Simulation summary

amorphous Ta2O5 with 4.7 OH groups/nm², O atom (bonded to Mo) of intact adsorbed MoO2Cl2, adsorbed at an areal density of 0.79/nm²
functional: r²SCAN ΔSCF on r²SCAN+rVV10 geometries
remark: not checked against measurements; one small patch, and a learned potential made the glass; the surface is metastable, as it has a lower form
EB(O 1s) − EB(O 1s, O bonded to Mo in MoO2Cl2 gas): -2.25 eV
initial-state component of the O 1s binding energy shift with respect to O bound to Mo in gaseous MoO2Cl2: -0.71 eV
final-state effect on the O 1s core-electron binding energy shift from O bonded to Mo in gaseous MoO2Cl2: -1.54 eV

β-Si3N4(0001) slab terminated by 6.0 NH2 and 6.0 NH per square nanometer of surface, O atom (in C4H10O2Sb; bonded to C and Sb; one of 2 alike) of the adsorbed product of the step N-H* + Sb(OEt)3 → N-Sb(OEt)2* + EtOH, adsorbed at an areal density of 0.67/nm²
functional: r²SCAN ΔSCF on r²SCAN+rVV10 geometries
remark: not checked against measurements; the product may have lower forms; less sure, as electrons probably drifted into a level that the hole pulls down
core-level O 1s binding-energy shift (relative to O bonded to C and Sb in gaseous Sb(OEt)3): -1.65 eV
final-state (screening) part of the O 1s shift (relative to O bonded to C and Sb in gaseous Sb(OEt)3): -1.01 eV

bixbyite Y2O3, Zr incorporated on the Y sublattice adjacent to F incorporated on the O sublattice, charge -2, on the Y site with 6 O at 2.25 to 2.33 Å, atom: O with 1 Zr at 2.11 Å and 3 Y at 2.22 to 2.33 Å, 2.1 Å from the defect
functional: r²SCAN ΔSCF
remark: such values missed their lab check; the ground state's spin is unsure
O 1s core-level shift (CLS) referenced to the ideal bulk crystal: -0.39 eV
O 1s initial-state CLS vs. defect-free bulk: -0.23 eV
ΔEB(O 1s) due to final-state effects (vs. the pristine host): -0.16 eV

amorphous HfO2 on amorphous InGaZnO4, O atom (bonded to 1 Zn at 2.06 Å and 3 In at 2.12 to 2.18 Å; 5.3 Å from the defect's centre; 4.7 Å into the amorphous InGaZnO4 from the other interface) at an O vacancy (charge +2; 6.3 Å into the amorphous InGaZnO4 from the interface) in a stack
functional: r²SCAN ΔSCF on HSE06 geometries
remark: atoms' shifts narrowly missed their lab check; one small model of the interface; includes a wider rearrangement of the stack; atoms move off their sites
O 1s core-level shift (CLS) referenced to the same atom in the defect-free cell: 1.03 eV

a-HfO2 on a-InGa3Zn2O8, O atom (bonded to 1 Ga at 1.79 Å and 2 Zn at 1.93 to 1.94 Å; 2.5 Å from the defect's centre; 0.5 Å into the amorphous InGa3Zn2O8 from the interface) at an O vacancy with added 2 F (charge 0; 2.4 Å into the amorphous InGa3Zn2O8 from the interface) in a stack
functional: r²SCAN ΔSCF on HSE06 geometries
remark: atoms' shifts narrowly missed their lab check; one small model of the interface
O 1s binding energy shift relative to the average inside the defect-free amorphous InGa3Zn2O8: -0.54 eV

hydroxylated h-La2O3(0001) with 10.0 OH nm⁻², O atom (in AlClHO; bonded to H and Al; accepting an H bond from O) of the adsorbed product of the step O-AlCl2* + H2O → O-AlCl(OH)* + HCl (earlier: AlCl3 monomer binds at O-H and loses Cl as HCl), adsorbed at an areal density of 0.83/nm²
functional: HSE06 ΔSCF on r²SCAN+rVV10 geometries
remark: not checked against measurements; one of several forms of this termination; the surface is metastable, as it has a lower form; the product may have lower forms; a little less sure, as it converged slowly
XPS chemical shift of O 1s vs. O bonded to 2 H in H2O(g): -4.32 eV

SiO2 on Si(001) under 1.5% biaxial compression, O atom (bonded to 2 Si at 1.55 to 1.70 Å with an angle of 173°; 3.2 Å from the defect's centre; 5.7 Å into the amorphous SiO2 from the interface) at interstitial H (charge -1; 5.1 Å into the amorphous SiO2 from the interface) in a stack
functional: r²SCAN ΔSCF on HSE06 geometries
remark: atoms' shifts narrowly missed their lab check; one small model of the interface
O 1s core-level shift (CLS) referenced to the same atom in the defect-free cell: -2.35 eV

amorphous indium gallium zinc oxide with an atomic ratio of In:Ga:Zn = 1:1:4, O atom (neighbours Zn at 1.88 Å (which has 3 O), Zn at 1.99 Å (4 O), In at 2.22 Å (5 O), In at 2.39 Å (6 O); 2.98 Å from the defect) at an O vacancy (charge +2; the missing O was bonded to 1 Ga and 2 Zn; nearest metals Zn at 2.1 Å, Zn at 2.3 Å, Ga at 2.9 Å, Zn at 3.1 Å and Zn at 3.2 Å)
functional: r²SCAN ΔSCF
remark: not checked against measurements; a learned potential made the glass; without the cell's charged background, about 0.2 eV higher per unit of positive charge
O 1s core-level shift (CLS) from the mean O binding energy in the pristine film: 0.26 eV